According to ωB97X-D3(BJ), the saddle point for the gas-phase Ti(NH2)Br3 + NH3 → Ti(NH2)2Br2 + HBr protonolysis reaction (along the singlet reaction coordinate) has a H···Br separation in the nascent bond of 1.60 angstrom and a Mayer bond order of the forming H-Br bond of 0.70. According to ωB97X-D3(BJ), the product complex of the gas-phase protolysis TaH3Br2 + H2 → TaH4Br + HBr (singlet) has a H–Br distance (bond formed in the reaction) of 1.43 angstrom and a Mayer bond order (MBO) of the H–Br bond created during the reaction of 0.94.